DFT results

crystal	symmetry	functional	spectral bandwidth of optical hyperbolicity [eV]	CIE 1976 a,b chroma	lightness index L*	color coordinate a*	b* (yellowness/blueness)	smallest principal value of ħω_p [eV]
hexagonal Ti$_2$Ta$_3$Ge$_3$	P6$_3$/mcm, hexagonal	r²SCAN	0.00	7	78	-5	5	1.98
tetragonal Ca$_3$LaIr	P4/mmm, tetragonal	r²SCAN	0.00	7	77	7	1	2.95
hexagonal MgHf$_2$N$_3$	P6$_3$/mmc, hexagonal	r²SCAN	0.20	17	43	8	-15	2.56
tetragonal Ti$_2$N$_2$F	I4/mmm, tetragonal	r²SCAN	0.00	5	48	5	-3	2.70